{"formula": "hcp Mg", "sg": "P63/mmc", "case": "dilute P solute", "xc": "DFT (PBEsol)", "ΔH_sol(P on Mg site) [eV]": -0.10, "E_sol(P_Mg) at the solubility limit [eV]": 1.54, "relaxation volume of P on the Mg site [Å^3]": -14.2}